Computed values

the reaction Al(C2H5)* → Al* + C2H5* on Al/Sc-terminated Al3Sc(111) precovered with 13.8 Al per nm² (in-plane cell area 1.16 nm²) was studied in optB88-vdW//rev-vdW-DF2 (remark: this method puts whole depositions too far uphill), where its reaction energy (each species adsorbed separately) equals 0.32 eV.

antipolar orthorhombic (Pbca) HfO2 with Al on 12.5% of the cation sites and compensating vacancies on 3.12% of the O sites, with the dopants filling adjacent cation planes in turn, normal to the polar phase's b axis (variable-cell relaxation to zero stress, Hf28Al4O62 supercell) was studied in GGA-PBEsol (remark: not checked against measurements), where its shortest edge of the pseudocubic cell equals 4.940 Å, its middle edge of the pseudocubic cell equals 5.015 Å and its longest edge of the pseudocubic cell equals 5.184 Å.

Within rev-vdW-DF2, Mo(NH)Cl adsorbed on the Mo/N-terminated (001) surface of β-Mo2N is found to have a shortest bond from adsorbate Mo to surface Mo of 2.66 Å, a shortest bond from adsorbate Cl to surface Mo of 2.54 Å, a shortest bond from adsorbate N to surface Mo of 2.05 Å, a Mo-Cl bond length within the adsorbate of 2.37 Å, a Mo-N bond length within the adsorbate of 1.86 Å and a N-H bond length within the adsorbate of 1.02 Å.

Within transition-state theory on ωB97M-V//r²SCAN+rVV10, the reaction Cl* + Ge2H6 → H* + GeH2(GeH3)Cl on Si0.5Ge0.5(100)-(2×1), with one Cl on each dimer atom (1.22 nm² cell, gas at 10 Pa) (remark: r2SCAN+rVV10 missed its lab check on sticking probabilities; a lower path may exist; a lower, reacted state exists; one random arrangement of the alloy) is found to have a Arrhenius activation energy of the reaction from the adsorbed state (250 °C) of 1.46 eV, a log10 of the rate constant of the reaction from the adsorbed state in s⁻¹ (250 °C) of -2.5, a log10 of the reverse rate constant in s⁻¹ (250 °C) of 0.1 and a log10 of the reaction probability per collision (250 °C) of -16.1.

A substitutional cobalt impurity in diamond cubic Si (net magnetization 1 μB (q = 0), 2 μB (q = -1)) was studied in DD-r²SCAN (remark: may be a broken-symmetry spin state; from an extrapolated curve; such barriers missed their lab check, and real ones can be far lower), where its classical capture barrier from the configuration-coordinate curves (electron capture at charge 0) equals 0.45 eV and its classical capture barrier from the configuration-coordinate curves (hole capture at charge -1) equals 0.51 eV.

Within r²SCAN ΔSCF on r²SCAN+rVV10 geometries, a Cl atom (bonded to 3 Pd of the surface) of the adsorbed product of the step MoO2Cl2 → MoO2Cl* + Cl* on bare Pd(111) (coverage 0.95 per nm²) (remark: its lab check passed, but had no case like this; the product may have lower forms) is found to have a core-level Cl 2p3/2 binding energy (from the Fermi level, calibrated to one measured line) of 197.95 eV.

Within ωB97M-V//ωB97X-D3(BJ), the gas-phase dissociative electron attachment e⁻ + IrCp(CO)(N2) → Ir(CO)(N2) + Cp⁻ (remark: not checked against measurements) is found to have a thermochemical threshold energy at 0 K of 1.60 eV.

Within r²SCAN+rVV10, a freestanding (112)-oriented tetragonal HfO2 (P42/nmc) thin film with a thickness of 8 cation layers (orientation given for a 3.6 × 3.6 × 5.2 Å bulk cell, top and bottom each with 2 × (O exchanged for 2 F) per 36 Å²) (remark: not checked against measurements; it may have no barrier to the lower form; only metastable) is found to have a mean bond length of F bound to 1 cation (at the face with the higher vacuum level) of 1.89 Å, a mean Bader charge of F bound to 1 cation (at the face with the higher vacuum level) of -0.67 e, a mean bond length of F bound to 2 cations (at the face with the higher vacuum level) of 2.14 Å, a mean Bader charge of F bound to 2 cations (at the face with the higher vacuum level) of -0.75 e, a mean bond length of O bound to 3 cations (at the face with the higher vacuum level) of 2.05 Å and a mean Bader charge of O bound to 3 cations (at the face with the higher vacuum level) of -1.29 e.

Within rev-vdW-DF2//r²SCAN+rVV10, the reaction O-HfCl(OH)2* + H2O → O-Hf(OH)3* + HCl (co-reactant's ligand exchange; following O-H* + HfCl4 → O-HfCl3* + HCl and then O-HfCl3* + H2O → O-HfCl2(OH)* + HCl and then O-HfCl2(OH)* + H2O → O-HfCl(OH)2* + HCl; the grafted Hf is bonded to one O and one OH of the surface) on hydroxylated α-cristobalite SiO2(101) with 4.9 single silanols per nm² (A = 1.63 nm² per surface cell) (remark: r2SCAN+rVV10 missed its lab check on barriers; the saddle may be that of another motion) is found to have an activation barrier (from the adsorbed state) of 0.75 eV, a transition-state energy (relative to the separated reactants) of 0.07 eV, a reverse barrier (from the adsorbed products) of 0.10 eV and an overall barrier (largest rise from any state to a later one, desorption included) of 1.02 eV.

An O atom (bonded to 2 In, 1 Ga and 1 Zn; 2.97 Å from the defect) at an O vacancy holding two H (charge +2; as one H on metal and a hydroxyl; the missing O was bonded to 2 In and 1 Ga; nearest metals Ga at 1.8 Å, In at 2.3 Å, In at 2.4 Å, Ga at 3.2 Å and In at 3.4 Å) in amorphous InGaZnO4 of low density (5.24 g/cm³) was studied in LAK on r²SCAN geometries (remark: such values missed their lab check; a learned potential made the glass), where its quadrupole coupling C_Q of ¹⁷O equals -3.68 MHz.

the Cl + Co system (two neutral atoms in free space) (lowest state found, impact parameter b = 0, vs. Ecm) was studied in scalar-relativistic CCSD(T) (remark: not checked against measurements), where its distance of closest approach (at 1000 eV) equals 0.4786 Å and its distance of closest approach (at 3000 eV) equals 0.3216 Å.

Within r²SCAN+rVV10, the reaction Ru(chd)(CO)3 → Ru(chd)(CO)2* + CO* (Ru(chd)(CO)3 = tricarbonyl(1,3-cyclohexadiene)ruthenium) at a full inhibitor layer of trimethoxy(propyl)silane (bound by Si(nPr)(OMe)3 → SiC6H15O3* + ½ H2; 1.9 per nm²) on bare (0001) face of ruthenium (A = 1.57 nm² per cell) (remark: the inhibitors move aside, over an unknown barrier) is found to have a Bader charge of the reacting C atom at the transition state of 0.57 e.